Calculated properties

SrCaPt2Cd intermetallic (No. 44)
functional: PBEsol
elastic Debye temperature: 213.7 K

barium calcium iron oxide Ba3CaFe2O9 (No. 164)
functional: PBEsol
remark: not the ground state
elastic Debye temperature: 491.7 K

AuRhCu2 intermetallic (No. 123)
functional: HSE06
remark: doubtful: it relaxed to a cell whose proportions differ from the given one's by over 8%
elastic Debye temperature: 267.6 K

ordered Mg0.75Cd0.25O (No. 47)
functional: r2SCAN
elastic Debye temperature: 675.5 K

BAl2PAs2 (I-4m2)
functional: LDA
elastic Debye temperature: 487.5 K
hole mass (harmonic mean over directions): 0.267 m_e

strontium gold antimonide Sr2AuSb (No. 38)
functional: GAM
remark: doubtful: it relaxed to a cell whose proportions differ from the given one's by over 8%
elastic Debye temperature: 147.9 K

In1 S4 Sb1 (No. 82)
functional: PBEsol
elastic Debye temperature: 158.8 K

Au1 Cl1 Cs4 I2 (No. 10)
functional: PBEsol
elastic Debye temperature: 97.58 K

Ga1 N4 P1 Zn2 (No. 82)
functional: optPBE-vdW
elastic Debye temperature: 640.7 K

Na2AuH5 (I4mm)
functional: PBEsol+D3
elastic Debye temperature: 255.1 K

Mg3 S1 Te2 (No. 164)
functional: PBEsol
elastic Debye temperature: 333.4 K

lanthanum palladium oxide LaPdO4 (No. 2)
functional: PBEsol
elastic Debye temperature: 330.3 K

CoPtAl2 intermetallic (No. 26)
functional: PBEsol
elastic Debye temperature: 340.4 K

hafnium niobium molybdenum carbide HfNbMo2C4 (No. 25)
functional: PBEsol
elastic Debye temperature: 637.9 K

KAuI2 (potassium diiodoaurate(I)) (No. 194)
functional: HISS+SOC
elastic Debye temperature: 52.22 K

Ta2VCo2Ru intermetallic (No. 12)
functional: PBEsol
elastic Debye temperature: 424.3 K